single W atom adsorbed on Ag(100) by r2SCAN+rVV10 → shortest distance to an Ag atom at the transition state of the lowest-barrier hop 2.68 Å, height h at the TS of the most favorable hop, above the top atom of the clean surface 2.11 Å, Bader partial charge at the lowest-barrier hop's transition state 0.21 e, abs(μ_spin) on the adatom (Hirshfeld, easiest-hop saddle) 4.55 Bohr magnetons